DFT results

WRu2Zn (P4/mmm) by LDA → formation energy -0.06 eV/atom